Computed values

r2SCAN meta-GGA run on melt-quenched amorphous InGaZnO4 (quench rate 3 K/ps), O atom (neighbours Ga at 1.86 Å (which has 4 O), Ga at 1.98 Å (6 O), In at 2.19 Å (6 O); 2.5 Å from the defect) at interstitial H (charge -1; as H on metal; nearest metals In at 1.8 Å, Zn at 2.5 Å, Ga at 2.9 Å, In at 3.1 Å and Ga at 3.1 Å) (remark: not checked against measurements; a learned potential made the glass; usually not the lowest form at this charge; includes a lasting rearrangement of the glass; without the cell's charged background, about 0.2 eV higher per unit of positive charge; with the core hole its sign may differ) finished: initial-state O 1s core-level shift (CLS) from the mean O binding energy in the defect-free film = -0.46 eV, initial-state ΔBE(O 1s) vs. the same atom without the defect = -0.89 eV
r2SCAN meta-GGA run on amorphous oxide with a metal composition of In:Ga:Zn = 2:3:1, O atom (bonded to 1 In, 1 Ga and 1 Zn; 2.89 Å from the defect) at an O vacancy holding one H (charge +1; as H on metal; the missing O was bonded to 1 In, 2 Ga and 1 Zn; nearest metals Ga at 1.8 Å, Zn at 2.2 Å, In at 2.4 Å, Ga at 3.1 Å and Zn at 3.5 Å) (remark: not checked against measurements; a learned potential made the glass; includes a lasting rearrangement of the glass; without the cell's charged background, about 0.2 eV higher per unit of positive charge; with the core hole its sign may differ) finished: initial-state O 1s core-level shift (CLS) from the mean O binding energy in the defect-free film = -0.08 eV, initial-state ΔBE(O 1s) vs. the same atom without the defect = 0.01 eV
r2SCAN meta-GGA run on amorphous In-Zn oxide (In:Zn = 1:1), O atom (bonded to 2 In and 1 Zn; 3.49 Å from the defect) at interstitial H (charge -1; as H on metal; nearest metals Zn at 1.6 Å, Zn at 1.6 Å, In at 2.9 Å, In at 2.9 Å and In at 3.2 Å) (remark: not checked against measurements; a learned potential made the glass; usually not the lowest form at this charge; includes a lasting rearrangement of the glass; without the cell's charged background, about 0.2 eV higher per unit of positive charge; with the core hole its sign may differ) finished: initial-state O 1s core-level shift (CLS) from the mean O binding energy in the defect-free film = -0.21 eV, initial-state ΔBE(O 1s) vs. the same atom without the defect = 0.17 eV
r2SCAN meta-GGA run on amorphous In-Ga-Zn oxide (In:Ga:Zn = 10:1:1), O atom (bonded to 4 In; 2.97 Å from the defect) at an O vacancy (charge 0; the missing O was bonded to 3 In; nearest metals In at 2.1 Å, In at 2.2 Å, In at 2.8 Å, In at 3.6 Å and In at 3.6 Å) (remark: not checked against measurements; a learned potential made the glass; it may ionize in a larger cell; includes a lasting rearrangement of the glass; with the core hole its sign may differ) finished: initial-state O 1s core-level shift (CLS) from the mean O binding energy in the defect-free film = 0.34 eV, initial-state ΔBE(O 1s) vs. the same atom without the defect = 0.15 eV
r2SCAN meta-GGA run on a-In-Ga-O (cation ratio In:Ga = 2:1), O atom (bonded to 1 In and 2 Ga; 3.47 Å from the defect) at an O vacancy (charge +2; the missing O was bonded to 2 In and 2 Ga; nearest metals In at 1.8 Å, Ga at 2.1 Å, In at 2.2 Å, Ga at 2.6 Å and Ga at 3.4 Å) (remark: not checked against measurements; a learned potential made the glass; includes a lasting rearrangement of the glass; without the cell's charged background, about 0.2 eV higher per unit of positive charge; with the core hole its sign may differ) finished: initial-state O 1s core-level shift (CLS) from the mean O binding energy in the defect-free film = 0.08 eV, initial-state ΔBE(O 1s) vs. the same atom without the defect = 0.01 eV
r2SCAN meta-GGA run on a-In-Ga-O (cation ratio In:Ga = 1:1), O atom (bonded to 1 In and 2 Ga; 3.39 Å from the defect) at an O vacancy holding one H (charge -1; as H on metal; the missing O was bonded to 4 In; nearest metals In at 2.0 Å, In at 2.1 Å, In at 2.3 Å, In at 2.4 Å and In at 3.8 Å) (remark: not checked against measurements; a learned potential made the glass; it may ionize in a larger cell; metals trap two of the electrons, and in HSE06 such forms are almost never as stable as charge +1; without the cell's charged background, about 0.2 eV higher per unit of positive charge; with the core hole its sign may differ) finished: initial-state O 1s core-level shift (CLS) from the mean O binding energy in the defect-free film = 0.49 eV, initial-state ΔBE(O 1s) vs. the same atom without the defect = 0.15 eV
r2SCAN meta-GGA run on a-Ga-Zn-O (cation ratio Ga:Zn = 5:1), O atom (bonded to 3 Ga; to 3 Ga and 1 Zn without the defect; 3.09 Å from the defect) at an O vacancy (charge +2; the missing O was bonded to 2 Ga and 1 Zn; nearest metals Zn at 2.2 Å, Ga at 2.4 Å, Ga at 2.9 Å, Zn at 3.3 Å and Ga at 3.3 Å) (remark: not checked against measurements; a learned potential made the glass; includes a lasting rearrangement of the glass; without the cell's charged background, about 0.2 eV higher per unit of positive charge; with the core hole its sign may differ) finished: initial-state O 1s core-level shift (CLS) from the mean O binding energy in the defect-free film = 0.32 eV, initial-state ΔBE(O 1s) vs. the same atom without the defect = -0.15 eV
r2SCAN meta-GGA run on a-Ga-Zn-O (cation ratio Ga:Zn = 2:1), O atom (bonded to 3 Ga and 1 Zn; to 2 Ga and 1 Zn without the defect; 3.02 Å from the defect) at an O vacancy with one H 2.6 Å away (charge -1; as H on metal; the missing O was bonded to 3 Ga; the metals nearest to the vacant site are Ga at 1.4 Å, Ga at 1.6 Å, Ga at 2.2 Å, Ga at 3.4 Å and Zn at 3.4 Å) (remark: not checked against measurements; a learned potential made the glass; metals trap two of the electrons; without the cell's charged background, about 0.2 eV higher per unit of positive charge; with the core hole its sign may differ) finished: initial-state O 1s core-level shift (CLS) from the mean O binding energy in the defect-free film = 1.16 eV, initial-state ΔBE(O 1s) vs. the same atom without the defect = 0.28 eV
r2SCAN meta-GGA run on amorphous In-Ga-Zn oxide (In:Ga:Zn = 3:1:2), O atom (bonded to 2 In and 1 Zn; 3.12 Å from the defect) at an O vacancy holding two H (charge +2; as one H on metal and a hydroxyl; the missing O was bonded to 4 In; nearest metals In at 2.1 Å, In at 2.3 Å, In at 2.3 Å, In at 2.6 Å and Ga at 3.5 Å) (remark: not checked against measurements; a learned potential made the glass; without the cell's charged background, about 0.2 eV higher per unit of positive charge; with the core hole its sign may differ) finished: initial-state O 1s core-level shift (CLS) from the mean O binding energy in the defect-free film = -0.11 eV, initial-state ΔBE(O 1s) vs. the same atom without the defect = 0.10 eV
r2SCAN meta-GGA run on amorphous oxide with a metal composition of In:Ga:Zn = 1:4:1, O atom (bonded to 4 Ga; to 3 Ga without the defect; 3.81 Å from the defect) at an O vacancy holding one H (charge -1; as H on metal; the missing O was bonded to 1 In, 1 Ga and 2 Zn; nearest metals Zn at 1.9 Å, Zn at 2.0 Å, Ga at 2.2 Å, In at 2.2 Å and Ga at 3.4 Å) (remark: not checked against measurements; a learned potential made the glass; metals trap two of the electrons, and in HSE06 such forms are almost never as stable as charge +1; includes a lasting rearrangement of the glass; without the cell's charged background, about 0.2 eV higher per unit of positive charge; with the core hole its sign may differ) finished: initial-state O 1s core-level shift (CLS) from the mean O binding energy in the defect-free film = 0.26 eV, initial-state ΔBE(O 1s) vs. the same atom without the defect = -0.08 eV
r2SCAN meta-GGA run on amorphous In-Zn oxide (In:Zn = 1:5), O atom (bonded to 4 Zn; 2.50 Å from the defect) at an O vacancy with one H 4.0 Å away (charge -1; as H on metal; the missing O was bonded to 4 Zn; the metals nearest to the vacant site are In at 1.9 Å, Zn at 2.0 Å, Zn at 2.0 Å, Zn at 2.0 Å and In at 3.2 Å) (remark: not checked against measurements; a learned potential made the glass; it may ionize in a larger cell; metals trap two of the electrons, and in HSE06 such forms are almost never as stable as charge +1; without the cell's charged background, about 0.2 eV higher per unit of positive charge; with the core hole its sign may differ) finished: initial-state O 1s core-level shift (CLS) from the mean O binding energy in the defect-free film = -0.12 eV, initial-state ΔBE(O 1s) vs. the same atom without the defect = 0.07 eV
r2SCAN meta-GGA run on amorphous Ga-Zn oxide (Ga:Zn = 1:5), O atom (bonded to 1 Ga and 2 Zn; 3.26 Å from the defect) at interstitial H (charge -1; as H on metal; nearest metals Zn at 1.6 Å, Zn at 1.7 Å, Zn at 2.5 Å, Zn at 3.0 Å and Ga at 3.0 Å) (remark: not checked against measurements; a learned potential made the glass; usually not the lowest form at this charge; includes a lasting rearrangement of the glass; without the cell's charged background, about 0.2 eV higher per unit of positive charge; with the core hole its sign may differ) finished: initial-state O 1s core-level shift (CLS) from the mean O binding energy in the defect-free film = -0.13 eV, initial-state ΔBE(O 1s) vs. the same atom without the defect = 0.00 eV
r2SCAN meta-GGA run on amorphous Ga-Zn oxide (Ga:Zn = 1:1), O atom (bonded to 1 Ga and 2 Zn; 2.60 Å from the defect) at interstitial H (charge -1; as a hydroxyl; nearest metals Zn at 2.2 Å, Zn at 2.5 Å, Ga at 2.7 Å, Ga at 2.8 Å and Ga at 3.0 Å) (remark: not checked against measurements; a learned potential made the glass; metals trap two of the electrons; without the cell's charged background, about 0.2 eV higher per unit of positive charge; with the core hole its sign may differ) finished: initial-state O 1s core-level shift (CLS) from the mean O binding energy in the defect-free film = -0.56 eV, initial-state ΔBE(O 1s) vs. the same atom without the defect = -0.38 eV
r2SCAN meta-GGA run on a-Ga-Zn-O (cation ratio Ga:Zn = 1:2), O atom (neighbours Ga at 1.85 Å (which has 4 O), Ga at 1.92 Å (4 O), Zn at 1.96 Å (4 O); 2.76 Å from the defect) at an O vacancy (charge 0; the missing O was bonded to 2 Ga and 1 Zn; nearest metals Zn at 1.5 Å, Ga at 1.9 Å, Ga at 2.4 Å, Zn at 3.2 Å and Zn at 3.4 Å) (remark: not checked against measurements; a learned potential made the glass; with the core hole its sign may differ) finished: initial-state O 1s core-level shift (CLS) from the mean O binding energy in the defect-free film = 0.44 eV, initial-state ΔBE(O 1s) vs. the same atom without the defect = 0.50 eV
r2SCAN meta-GGA run on amorphous In-Ga-Zn oxide (In:Ga:Zn = 2:1:3), O atom (bonded to 3 In and 1 Ga; 2.78 Å from the defect) at an O vacancy (charge 0; the missing O was bonded to 2 In, 1 Ga and 1 Zn; nearest metals In at 2.3 Å, In at 2.4 Å, Zn at 2.5 Å, Ga at 3.0 Å and Zn at 3.2 Å) (remark: not checked against measurements; a learned potential made the glass; with the core hole its sign may differ) finished: initial-state O 1s core-level shift (CLS) from the mean O binding energy in the defect-free film = 0.01 eV, initial-state ΔBE(O 1s) vs. the same atom without the defect = 0.07 eV
r2SCAN meta-GGA run on amorphous-phase Ga2O3, O atom (bonded to 4 Ga; 3.93 Å from the defect) at an O vacancy (charge +2; the missing O was bonded to 3 Ga; nearest metals Ga at 2.1 Å, Ga at 2.1 Å, Ga at 2.2 Å, Ga at 3.1 Å and Ga at 3.1 Å) (remark: not checked against measurements; a learned potential made the glass; without the cell's charged background, about 0.2 eV higher per unit of positive charge; with the core hole its sign may differ) finished: initial-state O 1s core-level shift (CLS) from the mean O binding energy in the defect-free film = 0.64 eV, initial-state ΔBE(O 1s) vs. the same atom without the defect = 0.43 eV